With DFT-LDA, we obtain for NaCl-type CaO with 8 Ba substituted for Ca per 16 formula units (one quasi-random realization, no residual stress) (remark: not checked against measurements) a ΔE with respect to 0.5 CaO (rock salt) + 0.5 BaO (rock salt) of 219.6 meV per formula unit.